Calculated properties

r2SCAN predicts that LiSiBO4 (space group R3) has a high-frequency dielectric constant of 2.64, a minimum optical phonon frequency at q = 0 of 142 cm^-1 and a maximum zone-center phonon frequency with LO-TO splitting of 1196 cm^-1. r2SCAN+U, scaled to measurement predicts that orthorhombic lithium zinc vanadate (space group Pna2_1, orthorhombic) has a r²SCAN+U emission energy Eem of Mn²⁺ of 2.25 eV. r2SCAN predicts that hexagonal Pb3Pt (space group P6_3/mcm, hexagonal) has a cell volume per atom of 27 A^3/atom. PBEsol rigid separation gives the SiO2(0.7 nm)/HfO2(1.8 nm)/HfN structure having 1 Al and 1 Sc in its capping plane, 3 atom(s) missing from its oxygen plane and 4 missing from its contact plane a work of separation per unit area of 7.58 J/m². r2SCAN gives a H interstitial (H_{i}) in tetragonal Al2Ba (space group P4/nmm, tetragonal) a single-atom hydrogen binding energy in the host of 0.34 eV, a relaxation volume of one H interstitial of 1.1 Å³ and a change in the cell's net magnetic moment due to a single hydrogen interstitial of 0.00 μ_B. PBEsol gives 20 µm of 2H-BN, doped to 3.7e15 cm⁻³ an energy relative to the constituent binaries of 16.4 meV per atom. r2SCAN predicts that triclinic IrCs3F6 (space group P-1, triclinic) has a net magnetic moment μ of 0.0 Bohr magnetons per atom. r2SCAN gives NaBO2 (space group I-42d) a net magnetic moment μ of 0.0 Bohr magnetons per atom. r2SCAN predicts that tetragonal Ni2EuSb2 (space group I4/mmm, tetragonal) has a cell volume per atom of 21 A^3/atom. Our DFT code (PBE-D4) predicts that ATS-type BPO4 at 470 K and 1 bar (SF6 alone) has an intracrystal diffusional barrier of 0.263 RT. r2SCAN predicts that the (112) facet of orthorhombic TlPd2Sr2 (space group Immm, orthorhombic) has a workfunction of 2.9 eV. r2SCAN predicts that Hg3Zn (space group P63/m) has a D_calc of 12.09 g/cm³, an atomization energy per atom of 0.62 eV atom⁻¹ and a DOS at EF of 0.303 per eV per atom. Our DFT code (PBEsol) gives Si: silicon with 1 C, 1 N and 2 H added, and 1 Si removed, in charge state −1, structure 672ebb an energy relative to the starting structure of -1.59 eV. r2SCAN+rVV10 gives rhombohedral calcium stannate (space group R3c, rhombohedral) a D_calc of 5.48 g/cm³, an energy relative to competing phases of 30 meV per atom and an atomization energy per atom of 5.39 eV atom⁻¹. Measurements on CaSnO3 (perovskite type, Pnma) find a density of 5.572 g/cm³ (X-ray cell volume). r2SCAN predicts that rhombohedral NbNaN2 (space group R-3m, rhombohedral) has a cell volume per atom of 12 A^3/atom. r2SCAN gives tetragonal Ni4Y3Si4 (space group I4/mmm, tetragonal) a formation enthalpy of -0.8 eV atom⁻¹. r2SCAN gives monoclinic aluminum oxyfluoride (space group P2_1/c, monoclinic) a formation enthalpy of -3.5 eV atom⁻¹. r2SCAN gives the (010) facet of orthorhombic Ag11Sb (space group Cmcm, orthorhombic) an E_surf of 0.8 J/m². r2SCAN gives tetragonal IrLaSi (space group P4/nmm, tetragonal) a calculated lowest direct bandgap of 0.44 eV. VASP (PBE) predicts that a 0.8 µm layer of doped (1 × 10¹⁵/cm³) Ga4AsP3 has a voltage at breakdown of 32.6 V, a common logarithm of the tunnelling current at the onset of breakdown of -19.6 A/cm², an electron ionization threshold Eth of 2.76 eV and an electron drift velocity vn at electrical breakdown of 0.670 10⁷ cm/s. r2SCAN+rVV10 gives Cs3TlCl4 (space group Im-3m) a cell volume per atom of 32 A^3/atom. r2SCAN predicts that tetragonal ZnPtBa (space group P4/nmm, tetragonal) has a net magnetic moment μ of 0.0 Bohr magnetons per atom. r2SCAN gives YB3O6 (space group Ibam) a net magnetic moment μ of 0.0 Bohr magnetons per atom. r2SCAN+rVV10 gives trigonal Cu2Te5I2 (space group P-3m1, trigonal) an area-normalized exfoliation energy of 15.8 meV/Å².